GaAlO$_{3}$ in Pmn2$_{1}$, #31 | PBE (remark: doubtful) | hole mass (harmonic mean over directions) 2.788 m_e
W$_{3}$MoSe$_{8}$ in Pmm2, #25, -0.8% uniaxial strain along [100] | rev-vdW-DF2 | hole mass (harmonic mean over directions) 0.957 m_e | energy relative to the unstrained cell 0.823 meV/atom | uniaxial stress, positive in tension -1.508 GPa
SrBaTi2O6 in P4/mmm | PBEsol (remark: doubtful) | hole mass (harmonic mean over directions) 1.147 m_e
Hf2ZrTiO8 in I-42m | revTPSS | hole mass (harmonic mean over directions) 1.536 m_e
GaAl$_{5}$As$_{6}$ in Pmm2, #25, -3% biaxial strain in the (001) plane | PBE | hole mass (harmonic mean over directions) 0.325 m_e | energy relative to the unstrained cell 15.17 meV/atom | mean in-plane stress, positive in tension -3.543 GPa
copper(I) selenide (Cu$_{2}$Se) in Pn$\bar{3}$m, #224, at 1.5 GPa | PBE (remark: doubtful) | hole mass (harmonic mean over directions) 0.775 m_e; vs experiment: Cu2Se (phase not stated) at ambient pressure: hole mass = 0.5 m_e (300 K)
1T-SnSSe, +0.75% biaxial strain in the (0001) plane | LDA (VWN) (remark: doubtful) | hole mass (harmonic mean over directions) 0.643 m_e
Li$_{2}$BaTa$_{2}$O$_{7}$ in I4/mmm, #139 | PBEsol | hole mass (harmonic mean over directions) 1.414 m_e
Ga$_{3}$P$_{2}$As in P3m1, #156, +1.6% biaxial strain in the (0001) plane | PBEsol | hole mass (harmonic mean over directions) 0.185 m_e | energy relative to the unstrained cell 5.737 meV/atom | mean in-plane stress, positive in tension 2.776 GPa
hafnium silicate (HfSiO$_{4}$) in F$\bar{4}$3m, #216 | PBE (remark: doubtful) | hole mass (harmonic mean over directions) 1.956 m_e
MgCdZnS$_{3}$ in P3m1, #156, +2.4% biaxial strain in the (0001) plane, other dimensions held | PBEsol | hole mass (harmonic mean over directions) 0.468 m_e
MoS2, sheet | r2SCAN | hole mass (harmonic mean over directions) 2.622 m_e